With r2SCAN, we obtain for the (001) surface plane of Ni₇Co₂Fe₃ [#5] (12.1 Å film) (remark: doubtful) a spin polarisation in the vicinity of the Fermi level of -56.22 %.

Calculations on Fe₂TiSr₃O₉ [#164] with r2SCAN (remark: doubtful) yield a spin polarisation in the vicinity of the Fermi level of 60.63 %.

With HISS, we obtain for a (100) film of Mg2Ru2Sn (about 10 Å thick (on the ordered crystal's own axes), with Ag for the outermost Mg) a spin polarisation in the vicinity of the Fermi level of -9.15 % and a maximum local spin moment of 1.951 μB.

Calculations on substitutional vanadium on the Hf site in Hf₂ScN₃ [#164] (1 in 8) with r2SCAN yield a spin polarisation in the vicinity of the Fermi level of -1.32 %.

Calculations on a neutral Eu-on-Pt antisite in EuPt2Si2 [Fmmm] (30-atom cell) with PBEsol yield a spin polarisation in the vicinity of the Fermi level of 9.09 %, a net spin magnetic moment per cell of 6.763 μB and a maximum local spin moment of 6.662 μB.

Calculations on Sb_{Cu}⁰ in cuprous hexafluoroantimonate [#148] (32-atom cell) with r2SCAN (remark: doubtful) yield a spin polarisation in the vicinity of the Fermi level of 11.90 %.

With r2SCAN, we obtain for GaCo₄Sc₅ [#123] (remark: doubtful) a spin polarisation in the vicinity of the Fermi level of 19.07 %.

With PBEsol, we obtain for the (110) surface plane of Cu₄AgCo [#99] (7.3 Å film) (remark: doubtful) a spin polarisation in the vicinity of the Fermi level of -46.32 %.

Calculations on a 2D form of OsLi₂Cl₆ [#148] (1 layer) with r2SCAN yield a spin polarisation in the vicinity of the Fermi level of -100 % and a maximum local spin moment of 1.323 μB.

Calculations on the (110) surface plane of GdMg₃ [#225] (7.7 Å film) with LDA (VWN) (remark: not the ground state) yield a spin polarisation in the vicinity of the Fermi level of -34.81 % and a maximum local spin moment of 7.018 μB.

With HSE06, we obtain for the (100) surface plane of GaPt₂Fe [#139] (5.8 Å film) (remark: doubtful: the cells may be in different spin or electronic states, so their differences needn't come from the stated change) a spin polarisation in the vicinity of the Fermi level of 13.41 % and a maximum local spin moment of 3.577 μB.

Calculations on a (100)-oriented film of Bi₂AuSr (about 7 Å thick (on the ordered crystal's own axes), with Eu for the outermost Sr) with PBEsol yield a spin polarisation in the vicinity of the Fermi level of 16.49 % and a maximum local spin moment of 6.817 μB.